A film with its surfaces parallel to the (001) planes of W (about 8 Å thick) was studied in RPBE, where its workfunction equals 4.18 eV.